{"formula": "sublimation Ag3(C5HF6N2)3(s) → Ag3(C5HF6N2)3(g) (C5HF6N2 has SMILES FC(F)(F)c1cc(C(F)(F)F)[n-]n1)", "case": "molecular solid with P-1 symmetry, 2-formula-unit primitive cell, idealized ordered version of a disordered crystal", "xc": "rev-vdW-DF2", "remark": "this method missed its lab check on differences between like compounds; this functional's sublimation energies depend on the pseudopotentials", "static-lattice sublimation energy [kJ mol⁻¹]": 163.6, "molar sublimation enthalpy Δ_subH_m(298 K) [kJ mol⁻¹]": 158.5, "energy required to separate the crystal into isolated molecules frozen at their crystal geometry [kJ mol⁻¹]": 182.4, "monomer relaxation energy E(optimized) − E(crystal geometry) [kJ mol⁻¹]": -18.9}
{"formula": "a-Ga-Zn-O (cation ratio Ga:Zn = 1:5)", "case": "O atom (neighbours Ga at 1.89 Å (which has 4 O), Zn at 1.92 Å (3 O), Zn at 2.06 Å (4 O), Zn at 2.29 Å (4 O); 2.72 Å from the defect) at an O vacancy (charge +2; the missing O was bonded to 1 Ga and 3 Zn; nearest metals Zn at 2.0 Å, Zn at 2.4 Å, Zn at 2.6 Å, Ga at 2.6 Å and Zn at 3.0 Å)", "xc": "DFT (r2SCAN)", "remark": "not checked against measurements; a learned potential made the glass; without the cell's charged background, about 0.2 eV higher per unit of positive charge; with the core hole its sign may differ", "initial-state O 1s core-level binding energy shift relative to the O average in the defect-free film [eV]": 0.52, "change in the atom's initial-state O 1s binding energy on introducing the defect [eV]": 0.64}
{"formula": "ferroelectric o-phase (Pca21) Hf0.5Zr0.5O2 (001) layer between two grounded Ti-terminated TiN (111) contacts", "case": "8 cation planes thick, ordered alloy, rock-salt TiN strained to fit the film, abrupt single-domain model, polarization counted from cubic fluorite, with 1/2 O added for each outermost cation at its top interface, at the bottom electrode", "xc": "RPBE on r2SCAN+rVV10 geometries", "remark": "the same calculation in r2SCAN+rVV10 missed its lab check; electrons in the film probably pin an interface's barrier; includes any change in the interface's bonding", "change in the interfacial barrier E_C − E_F on ferroelectric switching (P away from minus toward the electrode) [eV]": 0.43}
{"formula": "rutile tin(IV) oxide", "case": "substitutional Ca on the Sn site (CaSn), most stable configuration of each charge state", "xc": "DD-r2SCAN", "remark": "not checked against measurements", "V_rel (q = -1, E_F = VBM) [Å3]": 12.3, "defect relaxation volume in charge state -1 at E_F = E_CBM [Å3]": 3.7}
{"formula": "β-gallia", "sg": "C2/m, #12", "case": "N-S pair (NO–SO), charge 0, spin 1/2, on the O site with 3 Ga at a mean 1.91 Å and the O site with 3 Ga at a mean 1.87 Å, about C1 symmetry, nucleus: O with 3 Ga at 1.84 to 1.94 Å, 3.03 Å from the atom with the most spin", "xc": "hybrid DFT (HSE06)", "remark": "this charge is never the stable one", "¹⁷O isotropic hyperfine coupling constant [MHz]": -1.89, "axial component of the ¹⁷O hyperfine tensor, (A∥ − A_iso)/2 [MHz]": -3.01, "C_Q(¹⁷O) [MHz]": 6.43, "η_Q": 0.05, "N↑ − N↓ in the atom's Voronoi cell [electrons]": 0.016, "p-orbital spin population in the atom's PAW sphere [electrons]": 0.013}
{"formula": "unfunctionalized ZrN(100)", "case": "ordered monolayer of the phosphonic acid C4H11O3P (R-PO(OH)2 → RPO3H* + ½ H2, R = butyl), 3.82 molecules per square nanometre, with 2 in the computational cell", "xc": "BEEF-vdW on rev-vdW-DF2 geometries", "remark": "not checked against measurements", "average reaction energy per adsorbate (uncoated surface and gas as reference, negative = favourable) [eV]": -3.70, "Φ_bare [eV]": 2.70}
{"formula": "monoclinic hafnium dioxide", "case": "Si-H pair (Si(Hf)–H(i)), M_tot = 1 μ_B at q = 0, M_tot = 0 μ_B at q = -1", "xc": "HISS", "remark": "one charge is never the lowest (negative U); one vibration describes it poorly; such values missed their lab check", "Huang–Rhys factor in charge state 0, starting from the geometry of charge state -1": 19, "effective phonon energy at charge 0, 0/-1 configuration coordinate [meV]": 145, "Huang–Rhys factor in charge state -1, starting from the geometry of charge state 0": 50, "effective phonon energy at charge -1, 0/-1 configuration coordinate [meV]": 60}
{"formula": "Zn at the Σ7 (321)[-111] symmetric tilt grain boundary in fcc Cu", "case": "substituting for Cu, 4.18 solute atoms per nm²", "xc": "DFT (r2SCAN)", "shortest Zn–Cu interatomic distance [Å]": 2.50, "Bader-analysis charge state of the zinc solute (negative = electrons gained) [e]": 0.32, "solute-induced expansion normal to the boundary (relative to the clean boundary) [Å]": 0.07}
{"formula": "amorphous mixed oxide of indium, gallium and zinc in the atomic proportions 1:2:1", "case": "O atom (neighbours Ga at 1.79 Å (which has 4 O), Zn at 1.94 Å (4 O), Ga at 2.00 Å (4 O); 2.64 Å from the defect) at interstitial H (charge -1; as H on metal; nearest metals Ga at 1.6 Å, Ga at 2.7 Å, Zn at 2.7 Å, Zn at 3.0 Å and Zn at 3.3 Å)", "xc": "DFT (r2SCAN)", "remark": "such values missed their lab check; a learned potential made the glass; usually not the lowest form at this charge", "¹⁷O quadrupolar coupling constant C_Q [MHz]": 5.31, "asymmetry parameter η of the electric field gradient tensor": 0.71}
{"formula": "ZnInGaO4", "sg": "R3m", "case": "Ti on Zn's site, ordered model, charge +2, no free-carrier scattering, 1e20 defects/cm³", "xc": "HSE06 (partly with r2SCAN force constants) + T-matrix and Boltzmann transport", "remark": "the same calculation in r2SCAN missed its lab check on dopants that give free carriers; the real, disordered material conducts heat much less well", "mean phonon-defect scattering rate at 1.5 THz (mass perturbation only) [ns⁻¹]": 0.035}
{"formula": "wurtzite GaN", "sg": "P63mc", "case": "Zn on Ga's site next to interstitial F, charge 0, C1 symmetry, local vibrational mode: the 2nd highest of 2, mainly a stretch of Zn-F, in a phonon gap", "xc": "RPBE at r2SCAN's lattice", "remark": "its lab check passed, but had no case like this; the structure may be metastable in r2SCAN", "harmonic wavenumber for a supercell of 72 lattice sites with single-k-point sampling [1/cm]": 385}
{"formula": "ferroelectric lithium metaniobate", "case": "substitutional vanadium on the Li site", "xc": "hybrid DFT (HSE06)", "remark": "a further charge may be stable; this method missed its lab check", "highest stable charge q [e]": 4, "lowest charge state that is stable [e]": -2}
{"formula": "wurtzite AlN co-doped with Zn (8.33% of cation sites) and Ti (8.33% of cation sites)", "case": "(0001) layer, -2% biaxial strain, one quasi-random Al40Zn4Ti4N48 structure, lowest polarization-inversion path found with no constraint on the path, 48 formula units", "xc": "DFT-PBEsol", "remark": "not checked against measurements", "ferroelectric switching barrier [meV per formula unit]": 88.5}
{"formula": "oxygen interstitial (O_i) in amorphous In-Zn oxide with In:Zn = 1:1", "case": "at a site where it rests at charge 0 as a peroxide ion, with O bonded to Zn at 1.99 Å, In at 2.13 Å, Zn at 2.46 Å, and O bonded to Zn at 1.94 Å, In at 2.42 Å", "xc": "HSE06 (relaxed in HSE06)", "remark": "a learned potential made the glass; not checked against measurements, and a related check on crystals missed; one site in one model; a lower form of another sort isn't counted", "transition level ε(0/−1) measured down from the CBM [eV]": 0.47, "transition level ε(0/−1) measured from the VBM [eV]": 1.49}
{"formula": "amorphous In-Ga-Zn oxide (In:Ga:Zn = 10:1:1)", "case": "In atom (bonded to 6 O; 3.92 Å from the defect) at interstitial H (charge -1; as H on metal; nearest metals In at 1.8 Å, Zn at 2.7 Å, In at 2.9 Å, In at 3.3 Å and Ga at 3.3 Å)", "xc": "DFT (r2SCAN)", "remark": "such values missed their lab check, which had only other elements; a learned potential made the glass; the structure isn't a minimum in HSE06; usually not the lowest form at this charge", "¹¹⁵In NQCC (C_Q) [MHz]": -195, "asymmetry parameter η of the electric field gradient tensor": 0.35}
{"formula": "Cp adsorbates on NiAl(100) with Al termination", "case": "surface cell area 1.49 nm²", "xc": "rev-vdW-DF2", "remark": "a forced packing, past saturation", "work function at a coverage of 5.4 per nm² [eV]": 4.13, "average net Bader charge on each adsorbate at 5.4 nm^-2 [e]": -1.05}